In the lab, HgTe (F-43m) shows a bulk modulus of 43.7 GPa (single crystal, 290 K, from measured single-crystal stiffnesses). According to PET-OMat-S (machine-learned potential), rock-salt HgTe (space group Fm3̄m, #225) has a K_0 of 51 GPa.
According to r2SCAN, the Fᵢ⁰ defect in Cs₂KCrBr₆ (space group Fm3̄m, #225) (30 atoms per supercell) has a cell spin magnetic moment of 8 Bohr magnetons and a largest single-site spin moment (m_max) of 2.951 Bohr magnetons.
According to PBEsol, the (112̄0) surface of NiAgCu₂In₂ (space group P3m1, #156) (film thickness 8.8 Å) has an E_surf of 1.04 J/m².
According to PBEsol, Cs₂ZnSnTeSe₃ (space group Cm, #8) has a volume of 32.6 Å³/atom.
At the r2SCAN level, the (001) surface of BeTl₂GeTe₄ (space group I4̄2m, #121) (film thickness 13.1 Å) shows an ionization energy of 4.93 eV.
According to HSE06, the As_{N} defect in RuCd₂C₆N₆ (space group P3̄1m, #162) (substitution level 1/18) has a calculated widest band gap in the vicinity of the Fermi level of 3.205 eV and a calculated electronic gap between occupied and empty levels of 3.205 eV.
According to OFR2, Nb5V (space group C2/m) has a DOS near E_F (about ±0.2 eV) of 1.572 states/eV per atom.
According to r2SCAN, the Zr_{Pt} defect in L12 CoPt₃ (substitution level 1/24) has a substitution energy E_sub of -2.28 eV.
At the r2SCAN level, the Sn_{As} defect (site 4 of 5) in Ga₄B₂As₅Sb (space group P3m1, #156) (with 6.67% tin) shows a unit-cell edge length a of 3.872 Å, a lattice parameter c of 19.33 Å, an average distance from the dopant site to its 4 nearest neighbors of 2.527 Å and a per-atom volume change ΔV/V_0 of 1.230 %.
At the rev-vdW-DF2 level, the Vac_{N}⁰ defect (site 6 of 8) in ordered In₀.₅Ga₀.₁₂₅Al₀.₃₇₅N (space group Cm, #8) (32 atoms per supercell) (remark: doubtful) shows a cell spin magnetic moment of 0.215 Bohr magnetons and a largest single-site spin moment (m_max) of 0.027 Bohr magnetons.
At the PET-MAD-S 1.6+D3(BJ) (machine-learned potential) level, Cs₂MgSnTe₄ (space group I4̄2m, #121) shows a volume of 38.6 Å³/atom.
According to r2SCAN, the (100) surface of Au₂Ag₃Zn₆ (space group C2/m, #12) (film thickness 6.2 Å) has an E_surf of 0.77 J/m².